crystal	system	theory	remark	smallest bonded Sb–O distance [Å]	longest Sb-O bond distance [Å]	antimony–nitrogen bond distance to the surface [Å]	height z (z = 0 at the top heavy atom of the adsorbate-free surface) [Å]
(0001)-oriented β-Si₃N₄ with surface concentrations of 6.0 × 10¹⁴ NH₂/cm² and 6.0 × 10¹⁴ NH/cm²	Sb atom (in C4H10O2Sb; bonded to 2 O, and to N of the surface) of the adsorbed product of the step N-H* + Sb(OEt)3 → N-Sb(OEt)2* + EtOH, at a coverage of 0.67/nm²	r2SCAN+rVV10	the product may have lower forms	1.97	1.98	1.99	1.8